Compound & Space group & Theory & Second-order elastic constant C44 [GPa] & Highest Gamma-point phonon wavenumber of the calculated cell [cm-1] & Energy of mixing ΔE_mix (reference states: KNa2LaI6 and KLi2LaI6, both in space group R3) [meV atom⁻¹] & Isotropic Poisson ratio (VRH) & Longitudinal wave speed cL in a polycrystal [km s⁻¹] & Shear sound speed (polycrystalline) [km s⁻¹] \\
\hline
KNaLiLaI6 & R3, #146 & PBEsol & 4.97 & 198.5 & -0.823 & 0.348 & 2.211 & 1.068 \\